First-principles data

Within PBEsol, the (100) surface of Ti2Cu3Al (Cmmm) (8.3 Å film) is found to have an electron work function of 4.3 eV.
The (10-10) facet of trigonal MnFe (P-3m1) (8.5 Å thin film) was studied in MVS (remark: doubtful), where its electron work function equals 4.7 eV.
The (110) facet of tetragonal Zr3Fe2Cu (P4/mmm) (8.8 Å thin film) was studied in mBEEF, where its electron work function equals 4.0 eV.
The (110) surface of Ti3NbFe2 (P4/mmm) (10.4 Å film) was studied in HSE06, where its electron work function equals 4.3 eV.
Within r²SCAN, the (001) facet of monoclinic Au6Ag2In (C2/m) (8.2 Å thin film) (remark: doubtful) is found to have an electron work function of 5.0 eV.
Within HSE06, the (101) facet of tetragonal dichromium boride (I4/mcm) (6.5 Å thin film) is found to have an electron work function of 4.1 eV. Experimentally, Cr2B (Fddd) has a work function of 2.46 eV (extrapolated to 0 K from linear high-temperature dependence).
A neutral In-on-Te antisite defect (site 3 of 5) in a sheet of InSb5Se4Te5 (cell size N_atoms = 30) was studied in HSE06 (remark: doubtful), where its electron work function equals 4.0 eV.
Within PBEsol, the (11-20) facet of trigonal Co2NiAl3 (P3m1) (4.0 Å thin film) is found to have an electron work function of 4.3 eV.
The (100) surface of La3Zn2Ga (Cmmm) (10.5 Å film) was studied in HSE06, where its electron work function equals 2.9 eV.
Within r²SCAN, the (11-20) facet of trigonal cobalt aluminide (P3m1) (6.7 Å thin film) is found to have an electron work function of 4.3 eV.
The (100) facet of monoclinic Co5NiAl6 (P2/m) (18.0 Å thin film) was studied in PBEsol, where its electron work function equals 4.9 eV.
Within HSE06, the (11-20) facet of rhombohedral Ti2CAs (R-3m) (9.5 Å thin film) is found to have an electron work function of 4.3 eV.
Within BLYP, the (100) facet of tetragonal CaRuSn (P4/nmm) (6.8 Å thin film) is found to have an electron work function of 3.3 eV.
Within r²SCAN, the (100) facet of tetragonal CoPdSi (P4/nmm) (3.5 Å thin film) is found to have an electron work function of 4.6 eV.
Within PBEsol, the (001) surface of HfTa5Mo6 (Immm) (20.4 Å film) is found to have an electron work function of 4.7 eV.
Within MS1, the (101) surface of PtAl4Ge (P4/mmm) (6.9 Å film) is found to have an electron work function of 3.8 eV.